RPBE//rev-vdW-DF2 gives NH2* → NH* + H* on Co/Si-terminated CoSi(100) an Ea from the adsorbed reactant of 1.62 eV.

r2SCAN+rVV10 predicts that a rutile TiO2/SnO2 (100) superlattice (5 + 1 cation layers per period, relaxed at zero stress, P2/m, referred to the ideal rutile unit cell axes) (remark: not checked against measurements; the rutile cell can't hold a distortion that may lower it) has an a of 4.618 Å, a lattice parameter b of 4.610 Å, a lattice parameter c of 2.991 Å and a cell volume per formula unit of 31.84 Å^3.

rev-vdW-DF2//r2SCAN+rVV10 predicts that the reaction Zr* + 4 F* + 2 Sn(acac)2(g) → Zr vacancy + ZrF2(acac)2(g) + 2 SnF(acac)(g) at a top Zr atom (originally bonded to 6 F) on amorphous ZrF4 (1.39 nm² cell) (remark: r2SCAN+rVV10 missed its lab check on which materials etch; one site of one small amorphous model) has an overall reaction energy per atom removed of 1.63 eV.

r2SCAN+rVV10 predicts that the reaction Ru(EtCp)2 → C14H17Ru* + H* (by C-H scission; Ru(EtCp)2 = bis(ethylcyclopentadienyl)ruthenium) at a full inhibitor layer of trimethoxy(propyl)silane (bound by Si(nPr)(OMe)3 → SiC6H15O3* + ½ H2; 1.9 per nm²) on bare Ru(0001) (1.57 nm² cell) (remark: an unconfirmed saddle) has a C–H distance between the reacting atoms in the transition state of 1.52 Å, a H–Ru distance between the reacting atoms in the transition state of 2.93 Å and a C–Ru distance between the reacting atoms in the transition state of 2.36 Å.

RPBE//rev-vdW-DF2 predicts that the surface reaction CH3CH2C(O)CCHC* + O* ⟶ CH3CHC(O)CCHC* + OH* on the Mo(110) slab has an energy barrier measured from the isolated adsorbed reactants of 1.36 eV.

scalar-relativistic r2SCAN predicts that an isolated pair of neutral Co and Bi atoms (lowest electronic state found, spin-unrestricted) has an expectation value of the S² operator with the atoms 0.35 Å apart of 6.01, an expectation value of the S² operator with the atoms 0.4 Å apart of 2.02, an expectation value of the S² operator with the atoms 0.45 Å apart of 2.01, an expectation value of the S² operator with the atoms 0.5 Å apart of 2.01, an expectation value of the S² operator with the atoms 0.6 Å apart of 2.01 and an expectation value of the S² operator with the atoms 0.7 Å apart of 2.01.

DFT (PBEsol) predicts that O diffusing interstitially in 3C-SiC (path: the lowest for long-range travel, charge 0) (remark: depends on the cell's size; not checked against measurements) has a lowest principal value of the migration dipole tensor, P_saddle − ⟨P_ground⟩ with the ground state averaged over its orientations (positive when it dilates the lattice) of -9.2 eV, a middle principal value of the elastic dipole difference between the transition state and the orientational average of the ground state, positive for expansion of 3.7 eV and a max. principal value of the migration dipole tensor, transition state minus orientational average of the ground state (> 0 for expansion) of 7.6 eV.

ωB97M-V//ωB97X-D3(BJ) gives gaseous YCl3(OMe2) (name: trichloro(dimethyl ether)yttrium) a change in cation energy upon geometry optimization from the neutral structure of -1.10 eV.

r2SCAN+rVV10 on rev-vdW-DF2 geometries predicts that an ordered monolayer of the thiol C8H18S (R-SH → RS* + H*, R = octyl, H* on a surface anion) on bare (001) surface of the monoclinic polymorph of HfO2 (remark: not checked against measurements; a small difference, which magnifies errors; at one density or more, includes a rearrangement of the surface) has a grafting energy per additional molecule between grafting densities of 2.53 and 3.79 nm⁻² (negative = favourable) of -2.3 eV.

LAK on r2SCAN geometries predicts that a Ga atom (bonded to 4 O; 3.33 Å from the defect) at an O vacancy holding two H (charge +2; as one H on metal and a hydroxyl; the missing O was bonded to 1 In, 1 Ga and 1 Zn; nearest metals Ga at 1.8 Å, In at 2.1 Å, Zn at 2.6 Å, Ga at 3.1 Å and Zn at 3.8 Å) in low-density amorphous InGaZnO4 (4.75 g/cm³) (remark: such values missed their lab check; a learned potential made the glass) has a ⁷¹Ga QCC (C_Q) of -9.8 MHz.

RPBE on rescaled r2SCAN geometries gives the Ag_Cu–F_Cu defect pair in Cu in Fm-3m (periodic simulation cell of 108 sites) (remark: not checked against measurements; only an order of magnitude, with no vibrational entropy) a log₁₀ Keq for the pairing reaction X + Y ⇌ XY at 100 °C (dilute limit, concentrations normalized per host atom) of 2.1 and a log₁₀ Keq for the pairing reaction X + Y ⇌ XY at 400 °C (dilute limit, concentrations normalized per host atom) of 1.3.

PBE0-D3(BJ)//ωB97X-D3(BJ) predicts that the gas-phase ion-pair formation e⁻ + GeClI → GeI⁺ + Cl⁻ + e⁻ (remark: not checked against measurements) has a thermodynamic threshold energy at 0 K of 7.67 eV.